Computed values

## 4H-SiC(11-20) with all other sites capped by H, reaction C2H4(g) → C2H4* (addition to dangling bonds; one C atom bonds to each site) at two top atoms that face each other across a trough (bare Si and bare C), cell cross-section 1.07 nm² parallel to the surface
r2SCAN+rVV10 results
C-Si internuclear distance across the new bond in the optimized product structure: 1.90 Å
formed C-C bond length in the final state (FS): 1.58 Å